Compound; Symmetry; Method; Result
BaSn₂S₃; P2₁/m, monoclinic; r²SCAN+rVV10; "root mean square displacement (RMSD) of S along the crystallographic a axis at 298 K 0.111 angstrom; RMS atomic displacement (S, b axis, 298 K) 0.124 angstrom; root mean square atomic displacement (S, ∥ c, 298 K) 0.114 angstrom"
Hf2ZrN; Cmmm; r2SCAN; "root mean square displacement (RMSD) of N along the crystallographic a axis at 298 K 0.073 angstrom; RMS atomic displacement (N, b axis, 298 K) 0.068 angstrom; root mean square atomic displacement (N, ∥ c, 298 K) 0.066 angstrom"
Ni₆O₇; P1̄, triclinic; r²SCAN+U; "root mean square displacement (RMSD) of Ni along the crystallographic a axis at 298 K 0.060 angstrom; RMS atomic displacement (Ni, b axis, 298 K) 0.059 angstrom; root mean square atomic displacement (Ni, ∥ c, 298 K) 0.063 angstrom; root mean square displacement (RMSD) of O along the crystallographic a axis at 298 K 0.069 angstrom; RMS atomic displacement (O, b axis, 298 K) 0.068 angstrom; root mean square atomic displacement (O, ∥ c, 298 K) 0.072 angstrom"
ferroelectric CsH₂PO₄; -; r2SCAN; "root mean square displacement (RMSD) of P along the crystallographic a axis at 298 K 0.112 angstrom; RMS atomic displacement (P, b axis, 298 K) 0.153 angstrom; root mean square atomic displacement (P, ∥ c, 298 K) 0.157 angstrom; root mean square displacement (RMSD) of O along the crystallographic a axis at 298 K 0.160 angstrom; RMS atomic displacement (O, b axis, 298 K) 0.212 angstrom; root mean square atomic displacement (O, ∥ c, 298 K) 0.191 angstrom"
Cu₂In₂O₅; Pna2₁, orthorhombic; r2SCAN; "root mean square displacement (RMSD) of Cu along the crystallographic a axis at 298 K 0.068 angstrom; RMS atomic displacement (Cu, b axis, 298 K) 0.094 angstrom; root mean square atomic displacement (Cu, ∥ c, 298 K) 0.067 angstrom; root mean square displacement (RMSD) of In along the crystallographic a axis at 298 K 0.069 angstrom; RMS atomic displacement (In, b axis, 298 K) 0.065 angstrom; root mean square atomic displacement (In, ∥ c, 298 K) 0.068 angstrom"
NaFe₃(SO₄)₂(OH)₆; C2, monoclinic; r²SCAN+U; "root mean square displacement (RMSD) of Na along the crystallographic a axis at 298 K 0.195 angstrom; RMS atomic displacement (Na, b axis, 298 K) 0.350 angstrom; root mean square atomic displacement (Na, ∥ c, 298 K) 0.249 angstrom; root mean square displacement (RMSD) of Fe along the crystallographic a axis at 298 K 0.092 angstrom; RMS atomic displacement (Fe, b axis, 298 K) 0.077 angstrom; root mean square atomic displacement (Fe, ∥ c, 298 K) 0.089 angstrom"
o-DyMnO₃; -; r²SCAN+U; "root mean square displacement (RMSD) of Dy along the crystallographic a axis at 298 K 0.062 angstrom; RMS atomic displacement (Dy, b axis, 298 K) 0.068 angstrom; root mean square atomic displacement (Dy, ∥ c, 298 K) 0.068 angstrom; root mean square displacement (RMSD) of Mn along the crystallographic a axis at 298 K 0.069 angstrom; RMS atomic displacement (Mn, b axis, 298 K) 0.058 angstrom; root mean square atomic displacement (Mn, ∥ c, 298 K) 0.060 angstrom"
Ba₂Ho(BO₃)₂Cl; P2₁/m, monoclinic; r2SCAN; "root mean square displacement (RMSD) of Cl along the crystallographic a axis at 298 K 0.109 angstrom; RMS atomic displacement (Cl, b axis, 298 K) 0.146 angstrom; root mean square atomic displacement (Cl, ∥ c, 298 K) 0.166 angstrom"
monazite SmPO₄; -; r2SCAN; "root mean square displacement (RMSD) of O along the crystallographic a axis at 298 K 0.082 angstrom; RMS atomic displacement (O, b axis, 298 K) 0.088 angstrom; root mean square atomic displacement (O, ∥ c, 298 K) 0.085 angstrom"
BiSbTe; Pnma; r²SCAN+rVV10; "root mean square displacement (RMSD) of Bi along the crystallographic a axis at 298 K 0.124 angstrom; RMS atomic displacement (Bi, b axis, 298 K) 0.121 angstrom; root mean square atomic displacement (Bi, ∥ c, 298 K) 0.135 angstrom; root mean square displacement (RMSD) of Sb along the crystallographic a axis at 298 K 0.131 angstrom; RMS atomic displacement (Sb, b axis, 298 K) 0.112 angstrom; root mean square atomic displacement (Sb, ∥ c, 298 K) 0.127 angstrom"
SrMg₅P₄; P3̄m1, trigonal; r2SCAN; "root mean square atomic displacement (Sr, ∥ c, 298 K) 0.089 angstrom; rms vibrational amplitude of strontium in a direction perpendicular to c at 298 K 0.089 angstrom; root mean square atomic displacement (Mg, ∥ c, 298 K) 0.104 angstrom; rms vibrational amplitude of magnesium in a direction perpendicular to c at 298 K 0.106 angstrom; root mean square atomic displacement (P, ∥ c, 298 K) 0.086 angstrom; rms vibrational amplitude of phosphorus in a direction perpendicular to c at 298 K 0.088 angstrom"
SnGeVO₆; P4₂nm, tetragonal; r²SCAN+U; "root mean square atomic displacement (O, ∥ c, 298 K) 0.060 angstrom; rms vibrational amplitude of oxygen in a direction perpendicular to c at 298 K 0.070 angstrom"
BiCdO₃; R3, rhombohedral; r2SCAN; "root mean square atomic displacement (Bi, ∥ c, 298 K) 0.089 angstrom; rms vibrational amplitude of bismuth in a direction perpendicular to c at 298 K 0.076 angstrom; root mean square atomic displacement (Cd, ∥ c, 298 K) 0.097 angstrom; rms vibrational amplitude of cadmium in a direction perpendicular to c at 298 K 0.087 angstrom; root mean square atomic displacement (O, ∥ c, 298 K) 0.110 angstrom; rms vibrational amplitude of oxygen in a direction perpendicular to c at 298 K 0.096 angstrom"
BaGd2ZnO5; Pnma; r2SCAN; "root mean square displacement (RMSD) of Ba along the crystallographic a axis at 298 K 0.090 angstrom; RMS atomic displacement (Ba, b axis, 298 K) 0.088 angstrom; root mean square atomic displacement (Ba, ∥ c, 298 K) 0.098 angstrom; root mean square displacement (RMSD) of Gd along the crystallographic a axis at 298 K 0.062 angstrom; RMS atomic displacement (Gd, b axis, 298 K) 0.065 angstrom; root mean square atomic displacement (Gd, ∥ c, 298 K) 0.065 angstrom"
CrP; Pnma, orthorhombic; r2SCAN; "root mean square displacement (RMSD) of Cr along the crystallographic a axis at 298 K 0.060 angstrom; RMS atomic displacement (Cr, b axis, 298 K) 0.064 angstrom; root mean square atomic displacement (Cr, ∥ c, 298 K) 0.065 angstrom; root mean square displacement (RMSD) of P along the crystallographic a axis at 298 K 0.071 angstrom; RMS atomic displacement (P, b axis, 298 K) 0.066 angstrom; root mean square atomic displacement (P, ∥ c, 298 K) 0.064 angstrom"
MgBeO₂; Pna2₁, orthorhombic; r2SCAN; "root mean square displacement (RMSD) of Mg along the crystallographic a axis at 298 K 0.071 angstrom; RMS atomic displacement (Mg, b axis, 298 K) 0.071 angstrom; root mean square atomic displacement (Mg, ∥ c, 298 K) 0.083 angstrom; root mean square displacement (RMSD) of Be along the crystallographic a axis at 298 K 0.075 angstrom; RMS atomic displacement (Be, b axis, 298 K) 0.070 angstrom; root mean square atomic displacement (Be, ∥ c, 298 K) 0.070 angstrom"
La₄O₄SeS₂; Amm2, orthorhombic; r2SCAN; "root mean square displacement (RMSD) of La along the crystallographic a axis at 298 K 0.078 angstrom; RMS atomic displacement (La, b axis, 298 K) 0.070 angstrom; root mean square atomic displacement (La, ∥ c, 298 K) 0.080 angstrom; root mean square displacement (RMSD) of O along the crystallographic a axis at 298 K 0.085 angstrom; RMS atomic displacement (O, b axis, 298 K) 0.079 angstrom; root mean square atomic displacement (O, ∥ c, 298 K) 0.097 angstrom"
NiSb₂O₄; P4₂/mbc, tetragonal; r²SCAN+U; "root mean square atomic displacement (Ni, ∥ c, 298 K) 0.075 angstrom; rms vibrational amplitude of nickel in a direction perpendicular to c at 298 K 0.097 angstrom; root mean square atomic displacement (Sb, ∥ c, 298 K) 0.096 angstrom; rms vibrational amplitude of antimony in a direction perpendicular to c at 298 K 0.100 angstrom; root mean square atomic displacement (O, ∥ c, 298 K) 0.090 angstrom; rms vibrational amplitude of oxygen in a direction perpendicular to c at 298 K 0.124 angstrom"
CaAsP₂; P1̄, triclinic; r2SCAN; "root mean square displacement (RMSD) of Ca along the crystallographic a axis at 298 K 0.094 angstrom; RMS atomic displacement (Ca, b axis, 298 K) 0.112 angstrom; root mean square atomic displacement (Ca, ∥ c, 298 K) 0.113 angstrom; root mean square displacement (RMSD) of As along the crystallographic a axis at 298 K 0.092 angstrom; RMS atomic displacement (As, b axis, 298 K) 0.098 angstrom; root mean square atomic displacement (As, ∥ c, 298 K) 0.098 angstrom"
Sr₂Bi₂O₅; P2₁/c, monoclinic; r2SCAN; "root mean square displacement (RMSD) of O along the crystallographic a axis at 298 K 0.115 angstrom; RMS atomic displacement (O, b axis, 298 K) 0.110 angstrom; root mean square atomic displacement (O, ∥ c, 298 K) 0.111 angstrom"
ScNiSi; Pnma, orthorhombic; r2SCAN; "root mean square displacement (RMSD) of Sc along the crystallographic a axis at 298 K 0.070 angstrom; RMS atomic displacement (Sc, b axis, 298 K) 0.074 angstrom; root mean square atomic displacement (Sc, ∥ c, 298 K) 0.073 angstrom; root mean square displacement (RMSD) of Ni along the crystallographic a axis at 298 K 0.091 angstrom; RMS atomic displacement (Ni, b axis, 298 K) 0.071 angstrom; root mean square atomic displacement (Ni, ∥ c, 298 K) 0.071 angstrom"
Cs₂AgNbS₄; Fddd, orthorhombic; r²SCAN+rVV10; "root mean square displacement (RMSD) of Cs along the crystallographic a axis at 298 K 0.197 angstrom; RMS atomic displacement (Cs, b axis, 298 K) 0.178 angstrom; root mean square atomic displacement (Cs, ∥ c, 298 K) 0.160 angstrom; root mean square displacement (RMSD) of Ag along the crystallographic a axis at 298 K 0.108 angstrom; RMS atomic displacement (Ag, b axis, 298 K) 0.182 angstrom; root mean square atomic displacement (Ag, ∥ c, 298 K) 0.222 angstrom"
PdAlCrO6; P42nm; r2SCAN; "root mean square atomic displacement (Pd, ∥ c, 298 K) 0.043 angstrom; rms vibrational amplitude of palladium in a direction perpendicular to c at 298 K 0.046 angstrom; root mean square atomic displacement (Al, ∥ c, 298 K) 0.054 angstrom; rms vibrational amplitude of aluminum in a direction perpendicular to c at 298 K 0.061 angstrom; root mean square atomic displacement (Cr, ∥ c, 298 K) 0.048 angstrom; rms vibrational amplitude of chromium in a direction perpendicular to c at 298 K 0.056 angstrom"
Sr4(CN2)N2; Pnma; r2SCAN; "root mean square displacement (RMSD) of N along the crystallographic a axis at 298 K 0.113 angstrom; RMS atomic displacement (N, b axis, 298 K) 0.134 angstrom; root mean square atomic displacement (N, ∥ c, 298 K) 0.140 angstrom"